Simulation summary

Within HSE06-D3(BJ)//r2SCAN+rVV10, the reaction O-AlH2(NMe3)* + NH3 → O-AlH(NH2)(NMe3)* + H2 (co-reactant's ligand exchange; following O-H* + AlH3(NMe3) → O-AlH2(NMe3)* + H2; the grafted Al is bonded to one O of the surface) on α-cristobalite SiO2(101) with 4.9 single silanols per nm² (1.63 nm² cell) (remark: not checked against measurements) is found to have a ΔE_ads of the pre-reaction complex (negative when bound) of -0.61 eV, an overall reaction energy ΔE (isolated reactants → isolated products) of -0.85 eV, an energy change on going from infinitely separated reactants to surface-bound products, before any desorb of -0.94 eV and a gaseous product desorption energy of 0.09 eV.
Within HSE06-D3(BJ)//r2SCAN+rVV10, the reaction SiH2Br2(g) → SiH2Br* + Br* (dissociative adsorption) at two neighbouring rebonded atoms at a step's foot (bare Si and bare Si) on Si(001)-(2×1) with SB steps having rebonded edges and H passivation away from the reaction site (in-plane supercell area 4.73 nm²) (remark: not checked against measurements) is found to have an adsorption energy of the reactant before it reacts (negative values mean binding) of -0.64 eV and a product energy referenced to the separated reactants of -2.96 eV.
Within RPBE//r2SCAN+rVV10, the reaction SiH3CH3(g) → SiH3* + CH3* (dissociative adsorption; the two halves go to neighbouring atoms of two dimers in one row) at whichever two nearby dimer atoms give the lowest path (bare Ge and bare Ge) on clean Ge(001)-2×1 (2.56 nm² cell) (remark: not checked against measurements) is found to have an adsorption energy of the reactant before it reacts (negative values mean binding) of 0.18 eV, a product energy referenced to the separated reactants of -0.42 eV and an E_rxn at the most stable site found (product vs. separated reactants) of -0.63 eV.
The reaction Si-N-H* + Ti(NMe2)4 → Si-N-Ti(NMe2)3* + HNMe2 (next cycle's ligand exchange; following N-H* + SiCl4 → N-SiCl3* + HCl and then N-SiCl3* + NH3 → N-SiCl2(NH2)* + HCl and then N-SiCl2(NH2)* + NH3 → N-SiCl(NH2)2* + HCl and then N-SiCl(NH2)2* + NH3 → N-Si(NH2)3* + HCl; the grafted Si is bonded to one NH of the surface) on β-Si3N4(0001) with 6.0 NH2 and 6.0 NH per nm² (1.50 nm² cell) was studied in HSE06-D3(BJ)//r2SCAN+rVV10 (remark: not checked against measurements), where its ΔE_ads of the pre-reaction complex (negative when bound) equals -0.78 eV, its overall reaction energy ΔE (isolated reactants → isolated products) equals -0.63 eV and its energy change on going from infinitely separated reactants to surface-bound products, before any desorb equals -0.36 eV.